Q: What does rSCAN give for TiNi2Pt (P4/mmm) (+1.5% biaxial strain in the (001) plane) (remark: doubtful: the average over energy may be far from the value at the Fermi level itself, and can even change the other way)?
A: The D(E) averaged from about 0.2 eV below to about 0.2 eV above EF is 0.419 states/eV per atom.

Task: estimate the optB88-vdW result for CuTa₃ (Cmmm, #65) (under 8 GPa pressure).
Answer: D(E) averaged from about 0.2 eV below to about 0.2 eV above EF 0.779 states/eV per atom and ⟨vF⟩ 4.429 10⁵ m/s

Q: What does DFT (r2SCAN) give for Ba2GaSe (Cmcm) (+3% shear strain between [100] and [001])?
A: The D(E) averaged from about 0.2 eV below to about 0.2 eV above EF is 0.619 states/eV per atom, the total energy per atom referenced to zero strain is 2.769 meV per atom and the stress in shear is 0.795 GPa.

Q: What does TASK give for A15 AlNb₃ (Pm-3n, #223) (-1% strain applied along the [001] axis)?
A: The D(E) averaged from about 0.2 eV below to about 0.2 eV above EF is 1.304 states/eV per atom.